{"compound": "FeAl6", "space_group": "Cmcm", "system": "neutral O interstitial, 28-atom cell, Al-rich", "method": "DFT-PBEsol", "E_form [eV]": -2.14}
{"compound": "geversite (PtSb2)", "system": "V_Pt⁰ center, Sb-rich limit, 24-atom supercell", "method": "DFT-PBE", "E_form [eV]": 1.70}
{"compound": "rock-salt AgBr", "space_group": "Fm-3m", "system": "neutral Br vacancy, 32-atom cell, Ag-rich", "method": "PET-OMat-S+D3(BJ) (machine-learned potential)", "E_form [eV]": 0.74}
{"compound": "orthorhombic ordered TiPtGe0.75Si0.25", "space_group": "#38", "system": "V_Ti⁰ center (site 2 of 3), 24 atoms per supercell, pure elements as reference", "method": "DFT-PBEsol", "E_form [eV]": 4.37}
{"compound": "tetragonal Si2CGe", "space_group": "#115", "system": "Si_C⁰ center, 32 atoms per supercell, pure elements as reference", "method": "PET-MAD-S 1.6 (machine-learned potential)", "E_form [eV]": -0.30}
{"compound": "orthorhombic FeOF", "space_group": "#31", "system": "V_F⁰ center, 24 atoms per supercell, pure elements as reference", "method": "DFT-PBEsol", "E_form [eV]": 3.85}
{"compound": "WC-type NbN", "space_group": "#187", "system": "V_Nb⁰ center, Nb-rich limit, 36-atom supercell", "method": "PET-OMat-S (machine-learned potential)", "E_form [eV]": 2.91}
{"compound": "Sc4COCl4", "system": "C_Cl⁰ center (site 1 of 2) in a sheet, 20 atoms per supercell, pure elements as reference", "method": "PET-OMat-S (machine-learned potential)", "E_form [eV]": 5.05}
{"compound": "cubic K2SiF6", "space_group": "Fm-3m", "system": "neutral F vacancy, 36-atom cell, from the pure elements", "method": "SevenNet-l3i5 (machine-learned potential)", "E_form [eV]": 4.81}
{"compound": "trigonal Y3Sc2InP6", "space_group": "#156", "system": "V_Y⁰ center (site 3 of 3), 48 atoms per supercell, pure elements as reference", "method": "DFT (LDA)", "remark": "doubtful: it includes the strain energy of another functional's geometry", "E_form [eV]": 6.31}
{"compound": "Y3Au2", "space_group": "P4/mbm", "system": "neutral Y vacancy (14-fold site), 30-atom cell, Au-rich", "method": "DFT-r2SCAN", "remark": "doubtful: it includes the strain energy of another functional's geometry", "E_form [eV]": 0.13}
{"compound": "HfTiSe4", "space_group": "P-3m1", "system": "neutral H interstitial, 24-atom cell, from the pure elements", "method": "r2SCAN+D3(BJ)", "E_form [eV]": 0.63}
{"compound": "tetragonal CoCuAl2", "space_group": "#123", "system": "Cu_Co⁰ center, 32 atoms per supercell, pure elements as reference", "method": "DFT-PBEsol", "E_form [eV]": 0.80}
{"compound": "NaGaO2", "space_group": "R-3m", "system": "neutral H interstitial, 28-atom cell, from the pure elements", "method": "DFT-PBEsol", "E_form [eV]": 2.65}
{"compound": "cubic ordered Sn0.125Si0.375Ge0.5", "space_group": "#215", "system": "Sn_Si⁰ center, 32 atoms per supercell, pure elements as reference", "method": "DFT (LDA)", "remark": "doubtful: it includes the strain energy of another functional's geometry", "E_form [eV]": -0.08}
{"compound": "cubic MnGa4", "space_group": "#229", "system": "C_i⁰ center, Ga-rich limit, 30-atom supercell", "method": "MACE-MPA-0 (machine-learned potential)", "E_form [eV]": 2.53}
{"compound": "monoclinic ordered Hf0.4Zr0.2Ti0.4N", "space_group": "#12", "system": "V_N⁰ center (next to 3 Hf, 2 Ti and 1 Zr), 30 atoms per supercell, pure elements as reference", "method": "PET-MAD-S 1.6 (machine-learned potential)", "E_form [eV]": 3.16}
{"compound": "Heusler MnCo2Si", "space_group": "#225", "system": "V_Co⁰ center, 32 atoms per supercell, pure elements as reference", "method": "DFT-r2SCAN", "remark": "doubtful: it includes the strain energy of another functional's geometry", "E_form [eV]": 1.18}
{"compound": "IrRhPt6", "space_group": "P-6m2", "system": "neutral O interstitial, 24-atom cell, from the pure elements", "method": "DFT-r2SCAN", "remark": "doubtful: the cells may differ in a second way, such as a distortion that only some of them made, so their differences needn't come from the stated change", "E_form [eV]": 1.10}
{"compound": "rhombohedral ordered FeSi0.75Ge0.25", "space_group": "#146", "system": "Fe_Si⁰ center, 32 atoms per supercell, pure elements as reference", "method": "MACE-MPA-0+D3(BJ) (machine-learned potential)", "E_form [eV]": 1.92}
{"compound": "hexagonal ScNbInC", "space_group": "#187", "system": "V_In⁰ center (next to 6 In and 6 Sc), 32 atoms per supercell, pure elements as reference", "method": "DFT-PBEsol", "E_form [eV]": 1.73}
{"compound": "cubic Rh2CdSn", "space_group": "#225", "system": "V_Cd⁰ center, 32 atoms per supercell, pure elements as reference", "method": "WC", "remark": "doubtful: it includes the strain energy of another functional's geometry", "E_form [eV]": 1.17}
{"compound": "NbMoSe4", "space_group": "P-6m2", "system": "neutral Mo-on-Nb antisite, 24-atom cell, from the pure elements", "method": "SevenNet-l3i5 (machine-learned potential)", "remark": "doubtful: it includes the strain energy of another functional's geometry", "E_form [eV]": 0.30}
{"compound": "hexagonal HgO", "space_group": "P3121", "system": "neutral Hg interstitial, 24-atom cell, O-rich", "method": "PBE+D3(BJ)", "E_form [eV]": 3.19}
{"compound": "trigonal ordered Mg0.5Zn0.5O", "space_group": "#156", "system": "Mg_Zn⁰ center (site 2 of 4), 48 atoms per supercell, pure elements as reference", "method": "SevenNet-l3i5+D3(BJ) (machine-learned potential)", "E_form [eV]": -2.52}
{"compound": "hexagonal ZrNbN2", "space_group": "#187", "system": "Zr_Nb⁰ center, 36 atoms per supercell, pure elements as reference", "method": "DFT-PBE", "E_form [eV]": -1.12}
{"compound": "cubic MoAl12", "space_group": "#204", "system": "V_Al⁰ center, Al-rich limit, 26-atom supercell", "method": "PET-OMAD-S (machine-learned potential)", "E_form [eV]": 1.36}
{"compound": "tetragonal FePt4Ni3", "space_group": "#115", "system": "V_Fe⁰ center, 32 atoms per supercell, pure elements as reference", "method": "DFT (LDA)", "E_form [eV]": 1.47}
{"compound": "SrCaF4", "space_group": "P4/mmm", "system": "neutral Ca vacancy, 48-atom cell, from the pure elements", "method": "PW91", "remark": "doubtful: it includes the strain energy of another functional's geometry", "E_form [eV]": 14.14}
{"compound": "2H-WSe2", "space_group": "P63/mmc", "system": "neutral W vacancy, 24-atom cell, Se-rich", "method": "DFT (LDA)", "remark": "doubtful: it includes the strain energy of another functional's geometry", "E_form [eV]": 3.21}
{"compound": "monoclinic Pt3TeSe5", "space_group": "#8", "system": "V_Se⁰ center (site 4 of 5), 27 atoms per supercell, pure elements as reference", "method": "PET-MAD-S 1.6 (machine-learned potential)", "remark": "doubtful: it includes the strain energy of another functional's geometry", "E_form [eV]": 1.64}
{"compound": "cubic MnFePd6", "space_group": "#225", "system": "V_Pd⁰ center, 32 atoms per supercell, pure elements as reference", "method": "DFT-PBE", "E_form [eV]": 1.51}